Task: estimate the DFT (r2SCAN) result for tetragonal CsNaO7U2 in P4/mmm.
Answer: enthalpy of formation -2.98 eV per atom

Task: estimate the r2SCAN+rVV10 result for NbSe2IBr in P-1.
Answer: bromine 4p band centre (filled states only, valence band top at zero) -3.19 eV